Computed values

We ran derived from AMSET without the carriers' screening of phonons (r2SCAN's bands fitted to HSE06's, with spin-orbit coupling), and from the phonons' Boltzmann equation (r2SCAN+rVV10) on ZnBeSe2 (I-42d) and found that its peak n-type ZT at 900 K with the lattice thermal conductivity scaled from 300 K is 0.272.